Task: estimate the PBE result for rhombohedral HfCdO$_3$ (11$\bar{2}$0) (#161) (11.0 Å film).
Answer: E$_{vac}$ − E$_{VBM}$ 6.3 eV

Q: What does PBE give for monoclinic SnGeSb$_2$Te$_5$ (0 1 0) (#8) (6.1 Å film)?
A: The E$_{vac}$ − E$_{VBM}$ is 4.3 eV.

Task: estimate the RPBE result for a (100)-oriented slab of Na$_2$CsBO$_3$ (about 9 Å thick, with Se for the outermost O).
Answer: E$_{vac}$ − E$_{VBM}$ 3.2 eV

Task: estimate the r2SCAN+D3(BJ) result for an atomically thin sheet of rhombohedral SnPbI$_6$ (#146) (2 layers).
Answer: E$_{vac}$ − E$_{VBM}$ 6.4 eV

Q: What does PBEsol+D3(BJ) give for trigonal ZnCdO$_2$ (11$\bar{2}$0) (#156) (6.9 Å film)?
A: The E$_{vac}$ − E$_{VBM}$ is 5.9 eV.

Q: What does PBEsol give for trigonal AlGaInAs$_3$ (11$\bar{2}$0) (#156) (4.2 Å film)?
A: The E$_{vac}$ − E$_{VBM}$ is 5.4 eV.

Task: estimate the PBE+rVV10L result for a sheet of Ga4TeSe3 (P2/m) (2 layers).
Answer: E$_{vac}$ − E$_{VBM}$ 5.4 eV

Q: What does PBE0@PBE give for alpha-GeTe (11$\bar{2}$0) (6.2 Å film)?
A: The E$_{vac}$ − E$_{VBM}$ is 5.3 eV.